First-principles data

Within LAK, WSnTe2Se2 in P-1 (remark: doubtful: it includes the strain energy of another functional's geometry) is found to have an energy of mixing from WSnTe4 and WSnSe4 in the Imma structure of 8.866 meV/atom. WSnTeSe3 in C2/m was studied in GGA-PBEsol (remark: doubtful: the cell and its end members may not have kept one structure), where its energy of mixing from WSnTe4 and WSnSe4 in the Imma structure equals -3.147 meV/atom.